Computed values

Sr2CoP2O8 (010) (P21/c, monoclinic), Sr-terminated, with O beneath
functional: r2SCAN+U
atom-projected moment m of the Co atoms closest to the surface: 2.55 μB

α-quartz GeO2, P_Ge
functional: HSE06
remark: the host may rearrange around P_Ge(-1)
metastable acceptor ionization energy (0/1-): 4.22 eV
metastable (0/1-) defect level below the bottom of the conduction band: 1.24 eV